Computed values

monoclinic Zn3Se2S [Cc], Li_Zn defect
functional: the study of a defect in DD-RSH-CAM (with r2SCAN+rVV10's lattice and size correction)
defect's donor level by DD-RSH-CAM, below the conduction-band bottom: 3.01 eV
defect's acceptor level by DD-RSH-CAM, above the valence-band top: 0.38 eV
defect's deepest level by DD-RSH-CAM, from the nearer band edge: 0.38 eV

orthorhombic Ni6GaGe2Sb [Cmcm], (100) facet
functional: RPBE
adsorption energy of H by RPBE: -0.20 eV
adsorption energy of Cl by RPBE: -0.72 eV
adsorption energy of H less that of Cl by RPBE: 0.53 eV

TbCrSi [Pnma], (102) surface
functional: DFT-r2SCAN
surface energy: 1.51 J/m²

trigonal Hf3GeSe7 [P-3]
functional: DFT-r2SCAN
net moment: 0.00 μB per atom